[hybrid DFT (HSE06)] Cs6Li9S2Br13 (#8), short dopant–dopant distance: calculated largest Eg near the Fermi energy = 3.811 eV, calculated HOMO-LUMO gap = 3.811 eV, pair interaction energy E_int (negative values indicate attraction) = -2.154 eV
[mBEEF] BaB2HfO6 (#148), bismuth dopant on a hafnium site, site fraction 1/4: total magnetic moment per cell = 1 μ_B, maximum spin magnetic moment on a single atom = 0.220 μ_B
[DFT-PBEsol] Ti6PtGe2 (P-62m), neutral Ge vacancy, 27-atom cell, from the pure elements: formation energy = 4.07 eV
[HSEsol] Hg2SiS4 (#121), (101) facet, d_slab = 15.1 Å: EA = 4.51 eV